Within CCSD(T)//ωB97X-D3(BJ), the gas-phase dissociation SnH(NH2)3 → Sn(NH2)3 + H (remark: not checked against measurements) is found to have a bond dissociation energy at 0 K of 3.03 eV.

the AsHI + H channel of gas-phase AsH2I dissociation was studied in r2SCAN-D4//ωB97X-D3(BJ) (remark: not checked against measurements), where its bond dissociation energy at 0 K equals 2.83 eV.